optPBE-vdW run on Zr4CoPd in P4/mcc, No. 124, neutral Zr_Pd center, 24-atom supercell finished: mean density of states in a window of roughly ±0.4 eV centred on EF = 1.233 states/eV per atom
MS-PBEl run on Ca2Pd6Ga in C2/m, No. 12, (001)-oriented surface, 5.9-Å-thick slab (remark: doubtful: it includes the strain energy of another functional's geometry) finished: surface formation energy = 0.90 J m⁻²
HSE12 run on HgTeSe2, As_Se center in a sheet, substituted fraction x = 1/24 finished: electron affinity = 5.36 eV
HSE run on Sn4S5 in I4/m, No. 87, (001)-oriented surface, 8.3-Å-thick slab (remark: doubtful: it includes the strain energy of another functional's geometry) finished: surface formation energy = 0.21 J m⁻²